First-principles data

r2SCAN predicts that a strontium atom occupying a hafnium lattice site adjacent to a nitrogen atom occupying an oxygen lattice site in m-hafnium dioxide (charge +2, at a 3-fold site of O, C1 symmetry, atom: the defect's N, with 2 O, 3 Hf and 1 Sr as neighbours) has a largest wavenumber from the one-atom partial Hessian (rest of the lattice frozen) of 912 cm-1, a second-highest vibrational wavenumber from the single-atom partial Hessian (all other atoms frozen) of 708 cm-1 and a lowest principal Einstein frequency of the atom with the rest of the lattice held fixed of 318 cm-1.
r2SCAN predicts that silicon on the carbon site adjacent to a boron atom occupying a carbon lattice site in 4H-carborundum (4H polytype, charge +1, C1 symmetry, atom: the defect's B, with 4 Si as neighbours) has a largest wavenumber from the one-atom partial Hessian (rest of the lattice frozen) of 794 cm-1, a second-highest vibrational wavenumber from the single-atom partial Hessian (all other atoms frozen) of 790 cm-1 and a lowest principal Einstein frequency of the atom with the rest of the lattice held fixed of 486 cm-1.